DFT results

rev-vdW-DF2 gives a free-standing 2D crystal of α-germanium selenide (space group No. 62) (2L) (remark: doubtful) a cleavage energy of 0.47 J/m^2. DFT-r2SCAN predicts that the (0001) surface plane of rhombohedral MgCuO₃ (space group R-3, #148) (9.1-Å-thick slab) has a surface formation energy of 0.81 J/m^2. DFT-PBEsol gives monoclinic tungsten molybdenum carbide W$_{2}$MoC$_{3}$ (space group No. 8) a cell volume per atom of 10.3 Å3/atom. When the (110) surface of Ta (Im-3m) is measured, the work function is 4.73 eV (bcc, single crystal, (110) face). DFT-r2SCAN gives the (110) surface of Ta (space group Im-3m) (18.6 Å film) a WF of 4.86 eV. r²SCAN+rVV10 predicts that the (110) surface of NiRu (space group P4/mmm) (10.9 Å film) (remark: doubtful: it includes the strain energy of another functional's geometry) has a surface formation energy of 3.17 J/m^2. DFT-PBE predicts that a neutral vacancy on the Nb sublattice (next to 3 C and 1 N) in trigonal Nb$_{2}$CN (space group No. 156) (periodic cell with 36 atoms) has an average DOS within approximately ±0.4 eV of the Fermi level of 0.555 states/eV per atom. DFT-PBE gives the (010) surface of Hf2TaNbC4 (space group C2/m) (6.4 Å film) an average nearest-neighbor distance of 2.122 Å, a film thickness t from the outermost nuclear positions of 4.770 Å and a shortest interatomic distance of 2.058 Å. RPBE gives the (11$\bar{2}$0) facet of hexagonal intermetallic PdNi (space group No. 187) (8.1 Å thick layer) (remark: doubtful: it includes the strain energy of another functional's geometry) a surface formation energy of 1.30 J/m^2.